Simulation summary

monoclinic FeSeO [P21/c] was studied in GGA-PBEsol, where its mean atomic volume equals 11.6 Å3/atom.

Within MACE-MPA-0 (machine-learned potential), tetragonal intermetallic CoPt4 [I4/mmm] (ε_biax = +0.8% in the (001) plane) is found to have a mean atomic volume of 15.0 Å3/atom.